First-principles data

With r²SCAN, we obtain for hexagonal C₂GaSTa₄ in P-6m2, No. 187 an absorption cross section per unit volume of a small sphere in water from 400 to 700 nm of 17 μm²/μm³ and an absorption cross section per unit volume of a small sphere in water from 700 to 1350 nm of 4.3 μm²/μm³.
Calculations on Ba2Au6AlGe in Immm with r²SCAN yield an absorption cross section per unit volume of a small sphere in water from 400 to 700 nm of 25 μm²/μm³ and an absorption cross section per unit volume of a small sphere in water from 700 to 1350 nm of 7.8 μm²/μm³.
Calculations on tetragonal HfPd₉Sn₂ in P4/mmm, No. 123 with r²SCAN yield an absorption cross section per unit volume of a small sphere in water from 400 to 700 nm of 13 μm²/μm³ and an absorption cross section per unit volume of a small sphere in water from 700 to 1350 nm of 3.0 μm²/μm³.
Calculations on tetragonal Ni₄Pt₅Zn in P4/mmm, No. 123 with r²SCAN yield an absorption cross section per unit volume of a small sphere in water from 400 to 700 nm of 14 μm²/μm³ and an absorption cross section per unit volume of a small sphere in water from 700 to 1350 nm of 3.6 μm²/μm³.
With r²SCAN, we obtain for tetragonal CNi₆Sc₂ in P4/mmm, No. 123 an absorption cross section per unit volume of a small sphere in water from 400 to 700 nm of 15 μm²/μm³ and an absorption cross section per unit volume of a small sphere in water from 700 to 1350 nm of 3.3 μm²/μm³.
With r²SCAN, we obtain for monoclinic AgAu₅ in Cm, No. 8 an absorption cross section per unit volume of a small sphere in water from 400 to 700 nm of 32 μm²/μm³ and an absorption cross section per unit volume of a small sphere in water from 700 to 1350 nm of 0.90 μm²/μm³.
With r2SCAN+rVV10, we obtain for monoclinic Te₄YZr in P2/m, No. 10 an absorption cross section per unit volume of a small sphere in water from 400 to 700 nm of 21 μm²/μm³ and an absorption cross section per unit volume of a small sphere in water from 700 to 1350 nm of 8.7 μm²/μm³.
Calculations on ZrCuAu in P-6m2 with r²SCAN yield an absorption cross section per unit volume of a small sphere in water from 400 to 700 nm of 15 μm²/μm³ and an absorption cross section per unit volume of a small sphere in water from 700 to 1350 nm of 4.7 μm²/μm³.
With r²SCAN, we obtain for ScHf2Zn3 in P4/mmm an absorption cross section per unit volume of a small sphere in water from 400 to 700 nm of 14 μm²/μm³ and an absorption cross section per unit volume of a small sphere in water from 700 to 1350 nm of 4.0 μm²/μm³.
Calculations on hexagonal In₃LaPt₂ in P6/mmm, No. 191 with r²SCAN yield an absorption cross section per unit volume of a small sphere in water from 400 to 700 nm of 21 μm²/μm³ and an absorption cross section per unit volume of a small sphere in water from 700 to 1350 nm of 7.0 μm²/μm³.
Calculations on hexagonal Ru₃Zn in P-6m2, No. 187 with r²SCAN yield an absorption cross section per unit volume of a small sphere in water from 400 to 700 nm of 6.8 μm²/μm³ and an absorption cross section per unit volume of a small sphere in water from 700 to 1350 nm of 2.3 μm²/μm³.
Calculations on rhombohedral EuSrTe₂ in R-3m, No. 166 with r2SCAN+rVV10 yield an absorption cross section per unit volume of a small sphere in water from 400 to 700 nm of 2.8 μm²/μm³ and an absorption cross section per unit volume of a small sphere in water from 700 to 1350 nm of 2.2 μm²/μm³.
Calculations on Y5PdGa2 in Pbam with r²SCAN yield an absorption cross section per unit volume of a small sphere in water from 400 to 700 nm of 23 μm²/μm³ and an absorption cross section per unit volume of a small sphere in water from 700 to 1350 nm of 5.9 μm²/μm³.
With r²SCAN, we obtain for Zn3Ga4Al2 in P3m1 an absorption cross section per unit volume of a small sphere in water from 400 to 700 nm of 1.9 μm²/μm³ and an absorption cross section per unit volume of a small sphere in water from 700 to 1350 nm of 0.57 μm²/μm³.
With r²SCAN, we obtain for rhombohedral B₆CaNi₁₂ in R-3m, No. 166 an absorption cross section per unit volume of a small sphere in water from 400 to 700 nm of 20 μm²/μm³ and an absorption cross section per unit volume of a small sphere in water from 700 to 1350 nm of 5.2 μm²/μm³.
Calculations on hexagonal AsCHf₂ in P6₃/mmc, No. 194 with r²SCAN yield an absorption cross section per unit volume of a small sphere in water from 400 to 700 nm of 12 μm²/μm³ and an absorption cross section per unit volume of a small sphere in water from 700 to 1350 nm of 8.6 μm²/μm³.
With r²SCAN, we obtain for orthorhombic Pd₃TiZr₂ in Cmmm, No. 65 an absorption cross section per unit volume of a small sphere in water from 400 to 700 nm of 20 μm²/μm³ and an absorption cross section per unit volume of a small sphere in water from 700 to 1350 nm of 5.0 μm²/μm³.
Calculations on tetragonal MgPt₆Sc in P4/mmm, No. 123 with r²SCAN yield an absorption cross section per unit volume of a small sphere in water from 400 to 700 nm of 9.3 μm²/μm³ and an absorption cross section per unit volume of a small sphere in water from 700 to 1350 nm of 5.0 μm²/μm³.
Calculations on orthorhombic Cu₁₀ScY in Pmmm, No. 47 with r²SCAN yield an absorption cross section per unit volume of a small sphere in water from 400 to 700 nm of 24 μm²/μm³ and an absorption cross section per unit volume of a small sphere in water from 700 to 1350 nm of 3.7 μm²/μm³.
Calculations on tetragonal CCrFe₂Ga in P4/mmm, No. 123 with r²SCAN yield an absorption cross section per unit volume of a small sphere in water from 400 to 700 nm of 13 μm²/μm³ and an absorption cross section per unit volume of a small sphere in water from 700 to 1350 nm of 5.0 μm²/μm³.
With r²SCAN, we obtain for tetragonal Ba₂IrPt₃Sn₄ in P-4m2, No. 115 an absorption cross section per unit volume of a small sphere in water from 400 to 700 nm of 28 μm²/μm³ and an absorption cross section per unit volume of a small sphere in water from 700 to 1350 nm of 5.6 μm²/μm³.
Calculations on tetragonal Pt₆ScY in P4/mmm, No. 123 with r²SCAN yield an absorption cross section per unit volume of a small sphere in water from 400 to 700 nm of 7.6 μm²/μm³ and an absorption cross section per unit volume of a small sphere in water from 700 to 1350 nm of 4.8 μm²/μm³.
Calculations on orthorhombic AgAuZn₅ in Imma, No. 74 with r²SCAN yield an absorption cross section per unit volume of a small sphere in water from 400 to 700 nm of 12 μm²/μm³ and an absorption cross section per unit volume of a small sphere in water from 700 to 1350 nm of 4.3 μm²/μm³.
With r²SCAN, we obtain for hexagonal Ni₂SnSr in P6₃/mmc, No. 194 an absorption cross section per unit volume of a small sphere in water from 400 to 700 nm of 29 μm²/μm³ and an absorption cross section per unit volume of a small sphere in water from 700 to 1350 nm of 8.2 μm²/μm³.
With r²SCAN, we obtain for Li3PmBi2 in P-3m1 an absorption cross section per unit volume of a small sphere in water from 400 to 700 nm of 11 μm²/μm³ and an absorption cross section per unit volume of a small sphere in water from 700 to 1350 nm of 2.5 μm²/μm³.
Calculations on tetragonal O₉Sr₂Ta₅ in P4/mmm, No. 123 with r²SCAN yield an absorption cross section per unit volume of a small sphere in water from 400 to 700 nm of 21 μm²/μm³ and an absorption cross section per unit volume of a small sphere in water from 700 to 1350 nm of 10 μm²/μm³.
With r²SCAN, we obtain for Pd2CuZn3Ga3 in P-62m an absorption cross section per unit volume of a small sphere in water from 400 to 700 nm of 12 μm²/μm³ and an absorption cross section per unit volume of a small sphere in water from 700 to 1350 nm of 3.7 μm²/μm³.
Calculations on trigonal KS₈Ti₆ in P-3, No. 147 with r²SCAN yield an absorption cross section per unit volume of a small sphere in water from 400 to 700 nm of 26 μm²/μm³ and an absorption cross section per unit volume of a small sphere in water from 700 to 1350 nm of 9.8 μm²/μm³.
With r2SCAN+rVV10, we obtain for monoclinic NbNi₂Te₃ in P2₁/m, No. 11 an absorption cross section per unit volume of a small sphere in water from 400 to 700 nm of 13 μm²/μm³ and an absorption cross section per unit volume of a small sphere in water from 700 to 1350 nm of 4.5 μm²/μm³.
With r2SCAN+rVV10, we obtain for rhombohedral La₄ScSe₈Y₃ in R-3m, No. 166 an absorption cross section per unit volume of a small sphere in water from 400 to 700 nm of 42 μm²/μm³ and an absorption cross section per unit volume of a small sphere in water from 700 to 1350 nm of 12 μm²/μm³.
Calculations on trigonal PtRh₂Te₆ in P-31m, No. 162 with r2SCAN+rVV10 yield an absorption cross section per unit volume of a small sphere in water from 400 to 700 nm of 14 μm²/μm³ and an absorption cross section per unit volume of a small sphere in water from 700 to 1350 nm of 5.0 μm²/μm³.
Calculations on tetragonal EuFe₂P₂ in I4/mmm, No. 139 with r²SCAN yield an absorption cross section per unit volume of a small sphere in water from 400 to 700 nm of 19 μm²/μm³ and an absorption cross section per unit volume of a small sphere in water from 700 to 1350 nm of 5.3 μm²/μm³.